DFT results

Formula	Symmetry	System	Functional	Remark	Result
SrCuF4	I4/mcm	Cl substituting for F, 1 in 16	B1WC	-	theoretical electronic gap between occupied and empty levels 3.651 eV; net spin magnetic moment per cell 4 μ_B; largest local spin magnetic moment μ_spin 0.777 μ_B
In6Ga12As3Bi2Sb13	Cm	close pair	LDA	-	theoretical electronic gap between occupied and empty levels 0.000 eV
tetragonal AgInS2	-	point defect Rh(Ag), doped with 12.5% rhodium	GGA-PBEsol	doubtful: the moment doesn't fit the electron count, so bands are partly filled on this k-mesh	theoretical electronic gap between occupied and empty levels 0.000 eV
Nb3Al2C	P4_132, cubic	point defect Re(Nb), substituted fraction x = 1/12	r²SCAN	-	theoretical electronic gap between occupied and empty levels 0.000 eV
ordered Cd0.625Hg0.375S	P3m1, trigonal	point defect I(S) (site 3 of 8), substituted fraction x = 1/24	PBEsol+D3(BJ)	-	theoretical electronic gap between occupied and empty levels 0.000 eV
α-Cu3V2O8	P-1, triclinic	point defect Si(V), substituted fraction x = 1/4	M06-SX	-	theoretical electronic gap between occupied and empty levels 1.730 eV; net spin magnetic moment per cell 5 μ_B; largest local spin magnetic moment μ_spin 0.790 μ_B
AlGe9Si2	P1, triclinic	small pair separation	HSE06	-	theoretical electronic gap between occupied and empty levels 0.000 eV
PtS	P4_2/m, tetragonal	point defect Ru(Pt) (site 3 of 3), doped with 12.5% ruthenium	rSCAN	-	theoretical electronic gap between occupied and empty levels 0.000 eV
ordered HgS0.25Se0.75	Pmn2_1, orthorhombic	point defect P(Se) (site 2 of 2), substituted fraction x = 1/12	r²SCAN	-	theoretical electronic gap between occupied and empty levels 0.000 eV
ordered In0.125Ga0.625Al0.25N	P3m1, trigonal	neutral point defect Cu(i), cell size N_atoms = 48	GGA-PBEsol	-	theoretical electronic gap between occupied and empty levels 0.000 eV
ordered In0.4Ga0.6As0.8Sb0.2	F222, orthorhombic	-	r²SCAN	-	theoretical electronic gap between occupied and empty levels 0.104 eV
Mg2SiO4	Cmc2_1, orthorhombic	point defect Nb(Si), substituted fraction x = 1/6	r²SCAN	-	theoretical electronic gap between occupied and empty levels 1.601 eV
ordered Ga0.625Al0.375As	P1, triclinic	neutral point defect v(Ga) (site 4 of 5), cell size N_atoms = 32	r²SCAN	-	theoretical electronic gap between occupied and empty levels 0.000 eV
hexagonal WSi2	P6222	-	WC	-	theoretical electronic gap between occupied and empty levels 0.020 eV
ordered Si0.5Ge0.25Sn0.25	P2/m, monoclinic	point defect Al(Si) (next to 1 Ge and 3 Si), substituted fraction x = 1/16	HSE06	-	theoretical electronic gap between occupied and empty levels 0.000 eV
ordered WS1.75Te0.25	Pm, monoclinic	point defect Br(S) (site 6 of 7), substituted fraction x = 1/28	HSE06+D3(BJ)	-	theoretical electronic gap between occupied and empty levels 0.000 eV
LiLa2RuO6	C2/m, monoclinic	-	GGA-PBEsol	not the ground state	theoretical electronic gap between occupied and empty levels 0.116 eV
ordered Cd0.5Hg0.5S0.25Te0.75	Pmm2, orthorhombic	neutral point defect H(i), cell size N_atoms = 32	SOGGA	-	theoretical electronic gap between occupied and empty levels 0.000 eV
SnSb2Te4	R-3m, rhombohedral	point defect Se(Sn), substituted fraction x = 1/4	HSE06	-	theoretical electronic gap between occupied and empty levels 0.000 eV
ordered HgS0.125Te0.875	Fmm2, orthorhombic	-	LDA	-	theoretical electronic gap between occupied and empty levels 0.000 eV
Sn3Ge5Si4	Cm, monoclinic	neutral point defect v(Ge) (site 3 of 5), cell size N_atoms = 36	LDA	-	theoretical electronic gap between occupied and empty levels 0.000 eV
stannite Cu2CdSnSe4	I-42m	Ni substituting for Cu, 1 in 8	GGA-PBEsol	-	theoretical electronic gap between occupied and empty levels 0.000 eV
chalcopyrite ZnGeAs2	I-42d, tetragonal	point defect Se(Ge), substituted fraction x = 1/8	r2SCAN+rVV10	-	theoretical electronic gap between occupied and empty levels 0.134 eV
kesterite Cu2ZnSnSe4	-	point defect As(Sn), substituted fraction x = 1/5	HSE06	-	theoretical electronic gap between occupied and empty levels 0.170 eV; net spin magnetic moment per cell 1 μ_B; largest local spin magnetic moment μ_spin 0.122 μ_B
ordered In0.625Ga0.375As	Pm, monoclinic	-	WC	doubtful: the k-points may have missed a band edge, or a crossing of bands	theoretical electronic gap between occupied and empty levels 0.063 eV
ordered PbSe0.5Te0.5	C2/m, monoclinic	neutral point defect v(Se) (site 1 of 2), cell size N_atoms = 36	LDA	-	theoretical electronic gap between occupied and empty levels 0.028 eV
In3PAsSb	Pm	neutral P-on-As antisite (site 2 of 2), 24-atom cell	OFR2	-	theoretical electronic gap between occupied and empty levels 0.000 eV
ordered Sn0.375Ge0.625Se0.125Te0.875	P1, triclinic	point defect Al(Ge) (site 5 of 5), substituted fraction x = 1/10	HSE06	-	theoretical electronic gap between occupied and empty levels 0.000 eV
CrGa3	P42/mnm	neutral Ga vacancy (2-fold site), 32-atom cell	WC	doubtful: the moment doesn't fit the electron count, so bands are partly filled on this k-mesh	theoretical electronic gap between occupied and empty levels 0.000 eV
HgZnSeTe	R3m	In substituting for Hg (next to 3 Se and 1 Te), 1 in 8	LDA	-	theoretical electronic gap between occupied and empty levels 0.000 eV
double perovskite Ca2NiWO6	-	point defect Pt(Ni), substituted fraction x = 1/4	r²SCAN	-	theoretical electronic gap between occupied and empty levels 0.462 eV
Ba2BiNbO6	I4/m, tetragonal	neutral point defect Nb(Bi), cell size N_atoms = 40	HISS	-	theoretical electronic gap between occupied and empty levels 0.000 eV; net spin magnetic moment per cell 2 μ_B; largest local spin magnetic moment μ_spin 0.811 μ_B